Calculated properties

amorphous oxide with a metal composition of In:Ga:Zn = 4:1:1, O atom (neighbours Zn at 1.96 Å (which has 5 O), In at 2.04 Å (5 O), In at 2.06 Å (6 O); 3.15 Å from the defect) at an O vacancy holding one H (charge -1; as H on metal; the missing O was bonded to 3 In; nearest metals In at 1.4 Å, In at 2.2 Å, In at 2.6 Å, In at 3.6 Å and Ga at 3.8 Å)
functional: r2SCAN
remark: such values missed their lab check; a learned potential made the glass; metals trap two of the electrons, and in HSE06 such forms are almost never as stable as charge +1; includes a lasting rearrangement of the glass
quadrupole coupling C_Q of ¹⁷O: 5.47 MHz
field-gradient asymmetry η: 0.27

In-Ga-O in the amorphous phase (In:Ga at. ratio 1:2), O atom (bonded to 1 In and 2 Ga; 3.72 Å from the defect) at interstitial H (charge +1; as a hydroxyl; nearest metals Ga at 2.3 Å, In at 2.6 Å, In at 2.6 Å, Ga at 2.7 Å and Ga at 2.7 Å)
functional: HSE06 on r2SCAN geometries
remark: such values missed their lab check; a learned potential made the glass
quadrupole coupling C_Q of ¹⁷O: 4.76 MHz